Calculated properties

Q: What does DFT-HSE06 give for the point defect Y_Bi in BiSbTe3 (P2/m, monoclinic) (alloy with ordered site occupancies) (remark: this method missed its lab check)?
A: The only stable charge state is 0.00 e.

Q: What does rev-vdW-DF2 give for the MoCl4 adsorbate on a tetragonal MoSi2(112) slab with Si termination and a pre-existing Si adlayer of 16.9 atoms/nm² (in-plane cell area 1.24 nm²) (remark: the surface itself rearranges; the layer rearranges into a lower form than its reference; the layer has a lower arrangement that the search missed)?
A: The shortest adsorbate-to-substrate Mo–Si bond distance is 2.50 angstrom, the shortest adsorbate-to-substrate Cl–Si bond distance is 2.27 angstrom and the length of the longest Mo-Cl bond within the adsorbed species is 2.61 angstrom.

Task: estimate the DFT-r2SCAN result for an O atom (bonded to 2 Ga and 1 Zn; 2.92 Å from the defect) at interstitial H (charge +1; as a hydroxyl; nearest metals Ga at 2.4 Å, Zn at 2.6 Å, Ga at 2.7 Å, Ga at 2.9 Å and Zn at 3.0 Å) in amorphous InGaZnO_x (In/Ga/Zn molar ratio 1/3/2) (remark: such values missed their lab check; a learned potential made the glass).
Answer: ¹⁷O NMR quadrupolar coupling parameter C_Q 5.35 MHz and η (EFG) 0.54

Task: estimate the binary-encounter-Bethe (BEB) theory on Hartree-Fock orbitals with an ωB97M-V threshold result for gaseous SbH2(NHMe) (name: dihydrido(methylamido)antimony) (remark: this method missed its lab check).
Answer: maximum total ionisation cross section by electron impact 10.8 Å²